First-principles data

ZnTi2Sn2O7 [C2/c] by r2SCAN+rVV10 → enthalpy of formation -2.30 eV per atom